Relaxed structures from a DFT study of Cu on Ag's site at the intrinsic stacking fault on (111) in Ag (Fm-3m)

They can include metastable forms, forms that only their symmetry keeps from distorting, and reference structures, such as a clean host or a free molecule. Many lattices were held, and may come from another functional. Learned potentials proposed many of the starting structures, and made any amorphous part.

A periodic cell with the fault and a point defect at one site (131 Ag and 1 Cu atoms), relaxed in r2SCAN:
132
Lattice="8.7106 -5.0291 0 0 10.0582 0 0 0 26.1051" pbc="T T T"
Ag 5.808 -3.353 2.364
Ag 1.452 -0.838 2.366
Ag 4.356 -0.838 2.365
Ag 7.26 -0.839 2.364
Ag 0 1.676 2.366
Ag 2.903 1.676 2.366
Ag 5.806 1.676 2.364
Ag 1.452 4.191 2.365
Ag 4.354 4.19 2.364
Ag 7.259 4.191 2.365
Ag 0 6.707 2.364
Ag 2.903 6.707 2.364
Ag 7.26 -4.192 4.741
Ag 2.904 -1.675 4.741
Ag 5.81 -1.678 4.738
Ag 1.452 0.838 4.743
Ag 4.354 0.837 4.741
Ag 7.259 0.838 4.734
Ag 0.001 3.352 4.741
Ag 2.902 3.352 4.741
Ag 5.804 3.351 4.738
Ag 1.452 5.87 4.738
Ag 4.355 5.867 4.734
Ag 0 8.383 4.741
Ag 4.359 -2.516 7.108
Ag 7.266 -2.519 7.119
Ag 0.001 0.001 7.121
Ag 2.902 0.001 7.121
Ag 5.81 -0.002 7.108
Ag 1.452 2.513 7.121
Ag 4.348 2.51 7.119
Ag 7.256 2.513 7.108
Ag 0.001 5.033 7.108
Ag 2.903 5.033 7.108
Ag 5.804 5.027 7.108
Ag 1.452 7.552 7.119
Ag 1.452 -0.813 9.517
Ag 4.364 -0.843 9.476
Ag 7.268 -0.842 9.483
Ag 0.022 1.664 9.517
Ag 2.881 1.664 9.517
Ag 5.799 1.67 9.483
Ag 8.709 1.686 9.483
Ag 1.452 4.2 9.476
Ag 4.346 4.187 9.483
Ag 7.251 4.186 9.476
Ag 2.905 6.715 9.483
Ag 5.815 6.7 9.483
Cu 1.452 0.838 11.84
Ag 7.301 -4.197 11.85
Ag 5.812 -1.679 11.85
Ag 2.888 -1.637 11.85
Ag 4.313 0.832 11.85
Ag 7.259 0.838 11.85
Ag 0.026 3.319 11.85
Ag 2.877 3.319 11.85
Ag 5.802 3.35 11.85
Ag 1.452 5.873 11.85
Ag 4.355 5.867 11.85
Ag 0.016 8.421 11.85
Ag 5.815 -3.357 14.221
Ag 1.452 -0.812 14.187
Ag 4.362 -0.842 14.228
Ag 7.267 -0.842 14.221
Ag 0.022 1.664 14.187
Ag 2.881 1.664 14.187
Ag 5.799 1.672 14.221
Ag 1.452 4.199 14.228
Ag 4.348 4.187 14.221
Ag 7.252 4.187 14.228
Ag 0 6.714 14.221
Ag 2.904 6.714 14.221
Ag 7.264 -4.188 16.593
Ag 2.899 -1.673 16.593
Ag 5.807 -1.676 16.599
Ag 1.452 0.838 16.59
Ag 4.351 0.841 16.593
Ag 7.259 0.838 16.597
Ag 0 3.347 16.593
Ag 2.903 3.347 16.593
Ag 5.807 3.353 16.599
Ag 1.452 5.867 16.599
Ag 4.355 5.867 16.597
Ag 0.004 8.385 16.593
Ag 4.354 -2.514 18.97
Ag 7.259 -2.514 18.97
Ag 0.001 0 18.969
Ag 2.903 0 18.969
Ag 5.806 0.001 18.97
Ag 1.452 2.514 18.969
Ag 4.355 2.515 18.97
Ag 7.26 2.515 18.97
Ag 0 5.028 18.97
Ag 2.904 5.028 18.97
Ag 5.808 5.03 18.97
Ag 1.452 7.543 18.97
Ag 5.807 -3.352 21.345
Ag 1.452 -0.838 21.345
Ag 4.355 -0.838 21.345
Ag 7.259 -0.838 21.345
Ag 0 1.676 21.345
Ag 2.904 1.676 21.345
Ag 5.807 1.677 21.345
Ag 1.452 4.19 21.345
Ag 4.356 4.191 21.345
Ag 7.259 4.191 21.345
Ag 0 6.705 21.345
Ag 2.903 6.705 21.345
Ag 7.259 -4.191 23.72
Ag 2.904 -1.676 23.72
Ag 5.807 -1.676 23.72
Ag 1.452 0.838 23.72
Ag 4.355 0.838 23.72
Ag 7.259 0.838 23.72
Ag 0 3.353 23.72
Ag 2.903 3.353 23.72
Ag 5.807 3.353 23.72
Ag 1.452 5.867 23.72
Ag 4.355 5.867 23.72
Ag 0 8.382 23.72
Ag 4.356 -2.514 26.095
Ag 7.259 -2.515 26.095
Ag 0 0 26.095
Ag 2.903 0 26.095
Ag 5.807 0 26.095
Ag 1.452 2.514 26.095
Ag 4.355 2.514 26.095
Ag 7.259 2.515 26.095
Ag 0 5.029 26.095
Ag 2.903 5.029 26.095
Ag 5.807 5.029 26.095
Ag 1.452 7.544 26.095

A periodic cell with the fault and a point defect at one site (131 Ag and 1 Cu atoms), relaxed in r2SCAN:
132
Lattice="8.7106 -5.0291 0 0 10.0582 0 0 0 26.1051" pbc="T T T"
Ag 5.807 -3.353 2.363
Ag 1.451 -0.837 2.369
Ag 4.356 -0.837 2.369
Ag 7.262 -0.84 2.367
Ag 0.001 1.675 2.369
Ag 2.904 1.676 2.371
Ag 5.806 1.675 2.369
Ag 1.453 4.191 2.369
Ag 4.354 4.191 2.369
Ag 7.256 4.189 2.367
Ag 0 6.705 2.363
Ag 2.904 6.709 2.367
Ag 2.904 -1.668 4.748
Ag 5.811 -1.678 4.737
Ag 1.453 0.839 4.749
Ag 4.354 0.839 4.749
Ag 7.262 0.836 4.737
Ag 0.008 3.348 4.748
Ag 5.799 3.348 4.748
Ag 2.904 3.351 4.749
Ag 8.707 3.352 4.737
Ag 1.453 5.871 4.737
Ag 4.355 5.871 4.737
Ag 7.256 5.865 4.737
Ag 4.356 -2.505 7.112
Ag 7.267 -2.52 7.112
Ag 2.904 0.027 7.148
Ag 5.814 -0.004 7.106
Ag 1.475 2.501 7.148
Ag 4.332 2.501 7.148
Ag 7.251 2.509 7.112
Ag 0.009 5.025 7.112
Ag 2.904 5.037 7.106
Ag 5.798 5.025 7.112
Ag 8.704 5.025 7.106
Ag 1.451 7.553 7.112
Ag 5.807 -3.353 9.473
Ag 1.472 -0.801 9.475
Ag 4.335 -0.801 9.475
Ag 7.259 -0.839 9.473
Ag 0.042 1.676 9.475
Cu 2.904 1.676 9.484
Ag 5.765 1.676 9.475
Ag 1.473 4.155 9.475
Ag 4.334 4.155 9.475
Ag 7.258 4.191 9.473
Ag 0 6.705 9.473
Ag 2.904 6.706 9.473
Ag 7.266 -4.187 11.84
Ag 5.8 -1.672 11.84
Ag 8.705 -1.673 11.847
Ag 7.252 0.842 11.84
Ag 1.474 0.851 11.809
Ag 4.333 0.851 11.809
Ag 2.904 3.327 11.809
Ag 5.812 3.356 11.847
Ag 1.452 5.859 11.84
Ag 4.355 5.859 11.84
Ag 0.007 8.386 11.84
Ag 2.904 8.376 11.847
Ag 5.807 -3.353 14.219
Ag 1.452 -0.833 14.217
Ag 4.355 -0.833 14.217
Ag 7.259 -0.838 14.223
Ag 0.004 1.674 14.217
Ag 2.904 1.676 14.216
Ag 5.803 1.674 14.217
Ag 1.456 4.188 14.217
Ag 4.351 4.188 14.217
Ag 7.259 4.191 14.223
Ag 0 6.705 14.219
Ag 2.904 6.706 14.223
Ag 7.259 -4.19 16.598
Ag 2.904 -1.676 16.597
Ag 5.806 -1.676 16.598
Ag 1.452 0.838 16.598
Ag 4.355 0.838 16.598
Ag 7.258 0.839 16.598
Ag 0 3.352 16.597
Ag 2.904 3.352 16.598
Ag 5.807 3.352 16.597
Ag 1.452 5.866 16.598
Ag 4.356 5.866 16.598
Ag 0.001 8.382 16.598
Ag 4.355 -2.515 18.972
Ag 7.259 -2.514 18.972
Ag 0 0 18.972
Ag 2.904 0 18.972
Ag 5.807 0 18.972
Ag 1.452 2.515 18.972
Ag 4.355 2.515 18.972
Ag 7.259 2.515 18.972
Ag 0 5.029 18.972
Ag 2.904 5.029 18.972
Ag 5.807 5.029 18.972
Ag 1.452 7.544 18.972
Ag 5.807 -3.353 21.347
Ag 1.452 -0.838 21.348
Ag 4.355 -0.838 21.348
Ag 7.259 -0.838 21.347
Ag 0 1.676 21.348
Ag 2.904 1.676 21.347
Ag 5.807 1.676 21.348
Ag 1.452 4.191 21.348
Ag 4.355 4.191 21.348
Ag 7.259 4.191 21.347
Ag 0 6.705 21.347
Ag 2.904 6.705 21.347
Ag 7.259 -4.191 23.722
Ag 2.904 -1.676 23.722
Ag 5.807 -1.676 23.722
Ag 1.452 0.838 23.723
Ag 4.355 0.838 23.723
Ag 7.259 0.838 23.722
Ag 0 3.352 23.722
Ag 2.904 3.353 23.723
Ag 5.807 3.352 23.722
Ag 1.452 5.867 23.722
Ag 4.355 5.867 23.722
Ag 0 8.382 23.722
Ag 4.355 -2.513 26.097
Ag 7.26 -2.515 26.097
Ag 0 0 26.098
Ag 2.904 0 26.099
Ag 5.807 0 26.098
Ag 1.452 2.514 26.099
Ag 4.355 2.514 26.099
Ag 7.258 2.514 26.097
Ag 0.001 5.028 26.097
Ag 2.904 5.03 26.098
Ag 5.806 5.028 26.097
Ag 1.452 7.545 26.097

A periodic cell with the fault and a point defect at one site (131 Ag and 1 Cu atoms), relaxed in r2SCAN:
132
Lattice="8.7106 -5.0291 0 0 10.0582 0 0 0 26.1051" pbc="T T T"
Ag 7.26 -2.515 -0.002
Ag 0 0 0
Ag 2.903 -0.001 -0.002
Ag 1.451 2.514 -0.002
Ag 7.258 2.516 -0.002
Ag 5.808 5.028 -0.002
Ag 1.452 7.545 -0.002
Ag 5.815 -3.357 2.377
Ag 1.451 -0.837 2.378
Ag 4.358 -0.841 2.366
Ag 7.26 -0.834 2.366
Ag 0 1.675 2.378
Ag 2.896 1.672 2.377
Ag 5.803 1.675 2.366
Ag 1.451 4.195 2.366
Ag 4.352 4.188 2.366
Ag 7.26 4.192 2.378
Ag 0 6.714 2.377
Ag 2.907 6.704 2.366
Ag 2.91 -1.68 4.734
Ag 5.816 -1.681 4.741
Ag 4.347 0.833 4.741
Ag 7.258 0.848 4.741
Ag 2.895 3.348 4.741
Ag 5.801 3.349 4.734
Ag 0 3.36 4.734
Ag 1.452 5.877 4.741
Ag 4.363 5.862 4.741
Ag 7.282 -4.204 4.776
Ag 1.428 0.825 4.776
Ag 0 8.409 4.776
Ag 7.28 -2.551 7.103
Ag 4.355 -2.515 7.104
Cu 0 0 7.103
Ag 2.862 0 7.103
Ag 5.807 0 7.104
Ag 1.431 2.478 7.103
Ag 4.355 2.514 7.104
Ag 7.28 2.551 7.103
Ag 0 5.029 7.104
Ag 2.904 5.029 7.104
Ag 5.849 5.029 7.103
Ag 1.431 7.58 7.103
Ag 1.428 -0.825 9.431
Ag 0 1.649 9.431
Ag 7.282 4.205 9.431
Ag 5.801 -3.349 9.472
Ag 4.347 -0.833 9.465
Ag 7.258 -0.848 9.465
Ag 2.91 1.68 9.472
Ag 5.816 1.681 9.465
Ag 1.452 4.181 9.465
Ag 4.363 4.196 9.465
Ag 0 6.698 9.472
Ag 2.895 6.71 9.465
Ag 7.26 -4.192 11.833
Ag 2.897 -1.672 11.834
Ag 5.804 -1.675 11.844
Ag 1.45 0.837 11.833
Ag 4.358 0.84 11.844
Ag 7.26 0.835 11.844
Ag 0 3.345 11.834
Ag 2.907 3.354 11.844
Ag 5.814 3.357 11.834
Ag 1.451 5.864 11.844
Ag 4.353 5.869 11.844
Ag 0 8.383 11.833
Ag 5.808 -3.353 14.222
Ag 1.451 -0.838 14.22
Ag 4.354 -0.838 14.222
Ag 7.26 -0.839 14.222
Ag 0 1.676 14.22
Ag 2.902 1.676 14.222
Ag 5.808 1.677 14.222
Ag 1.451 4.19 14.222
Ag 4.357 4.191 14.222
Ag 7.26 4.191 14.22
Ag 0 6.707 14.222
Ag 2.903 6.707 14.222
Ag 7.259 -4.191 16.6
Ag 2.903 -1.676 16.601
Ag 5.807 -1.677 16.601
Ag 1.452 0.838 16.6
Ag 4.355 0.838 16.601
Ag 7.259 0.838 16.601
Ag 0 3.352 16.601
Ag 2.904 3.353 16.601
Ag 5.808 3.353 16.601
Ag 1.452 5.867 16.601
Ag 4.355 5.867 16.601
Ag 0 8.382 16.6
Ag 4.355 -2.514 18.975
Ag 7.259 -2.515 18.976
Ag 0 0 18.975
Ag 2.903 0 18.976
Ag 5.807 0 18.975
Ag 1.452 2.514 18.976
Ag 4.356 2.515 18.975
Ag 7.259 2.515 18.976
Ag 0 5.029 18.975
Ag 2.904 5.029 18.975
Ag 5.807 5.029 18.976
Ag 1.452 7.544 18.976
Ag 5.808 -3.353 21.35
Ag 1.452 -0.838 21.351
Ag 4.355 -0.838 21.35
Ag 7.259 -0.838 21.35
Ag 0 1.676 21.351
Ag 2.903 1.676 21.35
Ag 5.807 1.676 21.35
Ag 1.452 4.191 21.35
Ag 4.355 4.191 21.35
Ag 7.259 4.191 21.351
Ag 0 6.706 21.35
Ag 2.904 6.706 21.35
Ag 7.259 -4.191 23.727
Ag 2.904 -1.677 23.726
Ag 5.808 -1.677 23.725
Ag 1.451 0.838 23.727
Ag 4.354 0.838 23.725
Ag 7.259 0.839 23.725
Ag 0 3.353 23.726
Ag 2.903 3.352 23.725
Ag 5.807 3.353 23.726
Ag 1.452 5.868 23.725
Ag 4.356 5.867 23.725
Ag 0 8.382 23.727
Ag 4.358 -2.516 26.1
Ag 5.807 0 26.097
Ag 4.353 2.513 26.1
Ag 0 5.032 26.1
Ag 2.904 5.029 26.097

A periodic cell with the fault and a point defect at one site (131 Ag and 1 Cu atoms), relaxed in r2SCAN:
132
Lattice="8.7106 -5.0291 0 0 10.0582 0 0 0 26.1051" pbc="T T T"
Ag 2.904 0.028 0.035
Ag 1.476 2.501 0.035
Ag 4.331 2.501 0.035
Ag 5.807 -3.353 2.36
Ag 1.473 -0.801 2.361
Ag 4.334 -0.801 2.361
Ag 7.259 -0.838 2.36
Ag 0.043 1.676 2.361
Cu 2.904 1.676 2.369
Ag 5.764 1.676 2.361
Ag 1.473 4.154 2.361
Ag 4.334 4.154 2.361
Ag 7.258 4.191 2.36
Ag 0 6.705 2.36
Ag 2.904 6.706 2.36
Ag 7.267 -4.186 4.722
Ag 5.799 -1.672 4.722
Ag 8.704 -1.672 4.729
Ag 7.251 0.843 4.722
Ag 1.475 0.851 4.687
Ag 4.332 0.851 4.687
Ag 2.904 3.326 4.687
Ag 5.814 3.357 4.729
Ag 1.451 5.858 4.722
Ag 4.356 5.858 4.722
Ag 0.008 8.386 4.722
Ag 2.904 8.374 4.729
Ag 7.256 -2.512 7.097
Ag 0.007 0.004 7.086
Ag 2.904 0.002 7.085
Ag 5.8 0.004 7.086
Ag 8.707 0.001 7.097
Ag 1.453 2.514 7.085
Ag 4.354 2.514 7.085
Ag 7.262 2.517 7.097
Ag 2.904 5.021 7.086
Ag 5.81 5.03 7.097
Ag 1.452 7.54 7.097
Ag 4.355 7.54 7.097
Ag 5.807 -3.353 9.471
Ag 1.453 -0.838 9.464
Ag 4.354 -0.838 9.464
Ag 7.256 -0.837 9.467
Ag 0.001 1.677 9.464
Ag 2.904 1.676 9.463
Ag 5.806 1.677 9.464
Ag 1.451 4.19 9.464
Ag 4.356 4.19 9.464
Ag 7.262 4.192 9.467
Ag 0 6.705 9.471
Ag 2.904 6.702 9.467
Ag 7.26 -4.19 11.846
Ag 2.904 -1.677 11.845
Ag 5.806 -1.676 11.846
Ag 1.452 0.838 11.844
Ag 4.355 0.838 11.844
Ag 7.258 0.839 11.846
Ag 0 3.353 11.845
Ag 2.904 3.352 11.844
Ag 5.807 3.353 11.845
Ag 1.452 5.866 11.846
Ag 4.355 5.866 11.846
Ag 0.001 8.382 11.846
Ag 5.807 -3.353 14.228
Ag 1.452 -0.838 14.228
Ag 4.355 -0.838 14.228
Ag 7.259 -0.838 14.228
Ag 0 1.676 14.228
Ag 2.904 1.676 14.228
Ag 5.807 1.676 14.228
Ag 1.452 4.191 14.228
Ag 4.355 4.191 14.228
Ag 7.259 4.191 14.228
Ag 0 6.705 14.228
Ag 2.904 6.706 14.228
Ag 7.259 -4.191 16.607
Ag 2.904 -1.676 16.607
Ag 5.807 -1.676 16.607
Ag 1.452 0.838 16.608
Ag 4.355 0.838 16.608
Ag 7.259 0.838 16.607
Ag 0.001 3.352 16.607
Ag 2.904 3.352 16.608
Ag 5.807 3.352 16.607
Ag 1.452 5.867 16.607
Ag 4.355 5.867 16.607
Ag 0 8.382 16.607
Ag 4.355 -2.513 18.981
Ag 7.26 -2.515 18.981
Ag 0 0 18.982
Ag 2.904 0 18.984
Ag 5.808 0 18.982
Ag 1.452 2.514 18.984
Ag 4.355 2.514 18.984
Ag 7.258 2.514 18.981
Ag 0.001 5.028 18.981
Ag 2.904 5.03 18.982
Ag 5.806 5.028 18.981
Ag 1.452 7.545 18.981
Ag 5.807 -3.353 21.352
Ag 1.451 -0.837 21.359
Ag 4.356 -0.837 21.359
Ag 7.262 -0.84 21.356
Ag 0.001 1.675 21.359
Ag 2.904 1.676 21.361
Ag 5.806 1.675 21.359
Ag 1.453 4.191 21.359
Ag 4.354 4.191 21.359
Ag 7.256 4.189 21.356
Ag 0 6.705 21.352
Ag 2.904 6.709 21.356
Ag 2.904 -1.667 23.738
Ag 5.811 -1.678 23.727
Ag 1.453 0.839 23.74
Ag 4.354 0.839 23.74
Ag 7.262 0.835 23.727
Ag 0.008 3.348 23.738
Ag 5.799 3.348 23.738
Ag 2.904 3.351 23.74
Ag 8.707 3.351 23.727
Ag 1.453 5.871 23.727
Ag 4.354 5.871 23.727
Ag 7.256 5.864 23.727
Ag 4.356 -2.504 26.102
Ag 7.267 -2.52 26.102
Ag 5.814 -0.004 26.095
Ag 7.25 2.509 26.102
Ag 0.009 5.025 26.102
Ag 2.904 5.037 26.095
Ag 5.798 5.025 26.102
Ag 8.704 5.025 26.095
Ag 1.451 7.554 26.102

A periodic cell with the fault and a point defect at one site (131 Ag and 1 Cu atoms), relaxed in r2SCAN:
132
Lattice="8.7106 -5.0291 0 0 10.0582 0 0 0 26.1051" pbc="T T T"
Ag 1.428 -0.825 2.315
Ag 4.347 -0.833 2.35
Ag 7.258 -0.848 2.35
Ag 0 1.649 2.315
Ag 5.816 1.681 2.35
Ag 1.452 4.181 2.35
Ag 4.363 4.196 2.35
Ag 7.283 4.205 2.315
Ag 2.895 6.71 2.35
Ag 5.801 -3.349 2.356
Ag 2.91 1.68 2.356
Ag 0 6.698 2.356
Ag 7.26 -4.192 4.712
Ag 2.896 -1.672 4.714
Ag 5.804 -1.675 4.724
Ag 1.45 0.837 4.712
Ag 4.358 0.841 4.724
Ag 7.26 0.834 4.724
Ag 0 3.344 4.714
Ag 2.907 3.354 4.724
Ag 5.815 3.357 4.714
Ag 1.451 5.864 4.724
Ag 4.352 5.87 4.724
Ag 0 8.383 4.712
Ag 4.353 -2.513 7.095
Ag 7.259 -2.516 7.092
Ag 0 0 7.091
Ag 2.903 0.001 7.092
Ag 5.807 0 7.098
Ag 1.452 2.513 7.092
Ag 4.358 2.516 7.095
Ag 7.26 2.515 7.092
Ag 0 5.026 7.095
Ag 2.904 5.029 7.098
Ag 5.808 5.03 7.092
Ag 1.451 7.544 7.092
Ag 5.807 -3.353 9.468
Ag 1.452 -0.838 9.467
Ag 4.354 -0.838 9.47
Ag 7.259 -0.839 9.47
Ag 0 1.676 9.467
Ag 2.904 1.676 9.468
Ag 5.808 1.677 9.47
Ag 1.452 4.19 9.47
Ag 4.356 4.191 9.47
Ag 7.259 4.191 9.467
Ag 0 6.705 9.468
Ag 2.903 6.706 9.47
Ag 7.259 -4.191 11.848
Ag 2.903 -1.676 11.849
Ag 5.807 -1.676 11.849
Ag 1.452 0.838 11.848
Ag 4.355 0.838 11.849
Ag 7.259 0.838 11.849
Ag 0 3.352 11.849
Ag 2.904 3.353 11.849
Ag 5.808 3.353 11.849
Ag 1.452 5.867 11.849
Ag 4.355 5.867 11.849
Ag 0 8.382 11.848
Ag 5.808 -3.353 14.232
Ag 1.452 -0.838 14.233
Ag 4.355 -0.838 14.232
Ag 7.259 -0.838 14.232
Ag 0 1.676 14.233
Ag 2.903 1.676 14.232
Ag 5.807 1.676 14.232
Ag 1.452 4.191 14.232
Ag 4.355 4.191 14.232
Ag 7.259 4.191 14.233
Ag 0 6.706 14.232
Ag 2.904 6.706 14.232
Ag 7.259 -4.191 16.613
Ag 2.904 -1.676 16.612
Ag 5.808 -1.677 16.611
Ag 1.452 0.838 16.613
Ag 4.354 0.838 16.611
Ag 7.259 0.839 16.611
Ag 0 3.353 16.612
Ag 2.903 3.352 16.611
Ag 5.807 3.353 16.612
Ag 1.452 5.868 16.611
Ag 4.356 5.867 16.611
Ag 0 8.382 16.613
Ag 4.358 -2.516 18.985
Ag 7.26 -2.515 18.988
Ag 0 0 18.99
Ag 2.903 -0.001 18.988
Ag 5.807 0 18.982
Ag 1.451 2.514 18.988
Ag 4.353 2.513 18.985
Ag 7.259 2.516 18.988
Ag 0 5.032 18.985
Ag 2.904 5.029 18.982
Ag 5.808 5.028 18.988
Ag 1.452 7.545 18.988
Ag 5.815 -3.357 21.367
Ag 1.45 -0.837 21.368
Ag 4.358 -0.841 21.356
Ag 7.26 -0.834 21.356
Ag 0 1.675 21.368
Ag 2.896 1.672 21.367
Ag 5.804 1.675 21.356
Ag 1.451 4.195 21.356
Ag 4.352 4.188 21.356
Ag 7.26 4.192 21.368
Ag 0 6.714 21.367
Ag 2.907 6.704 21.356
Ag 2.91 -1.68 23.724
Ag 5.816 -1.681 23.731
Ag 4.347 0.833 23.731
Ag 7.258 0.848 23.731
Ag 2.895 3.348 23.731
Ag 5.801 3.349 23.724
Ag 0 3.36 23.724
Ag 1.452 5.877 23.731
Ag 4.363 5.862 23.731
Ag 7.283 -4.205 23.765
Ag 1.428 0.825 23.765
Ag 0 8.409 23.765
Ag 7.28 -2.551 26.093
Ag 4.355 -2.515 26.093
Cu 0 0 26.093
Ag 2.861 0 26.093
Ag 5.807 0 26.093
Ag 1.431 2.478 26.093
Ag 4.355 2.515 26.093
Ag 7.28 2.551 26.093
Ag 0 5.029 26.093
Ag 2.904 5.029 26.093
Ag 5.849 5.029 26.093
Ag 1.431 7.58 26.093
